First-principles data

At the optB88-vdW//rev-vdW-DF2 level, the reaction Mo((CH3)3CN)2(N(CH3)2)2* → Mo((CH3)3CN)(N(CH3)2)2* + (CH3)3CN* on Mo(321) precovered with 7.8 O per nm² (1.67 nm² cell) (remark: the same calculation in rev-vdW-DF2 missed its lab check on clean surfaces' barriers) shows an energy of the activated complex relative to the reactant in the gas phase of -2.45 eV.
At the r²SCAN+rVV10//rev-vdW-DF2 level, hydrogen loss from adsorbed SiH3N(CH3)2 (SiH3N(CH3)2* → SiH2N(CH3)2* + H*) on the Si-terminated C54-TiSi2(111) slab carrying 3.7 preadsorbed N(CH3)2/nm² (1.36 nm² surface supercell) (remark: the same calculation in rev-vdW-DF2 missed its lab check on clean surfaces' barriers; the layer rearranges into a higher form than its reference, and a lower one may exist; any barrier to entering the layer is left out) shows an energy of the activated complex relative to the reactant in the gas phase of 0.15 eV.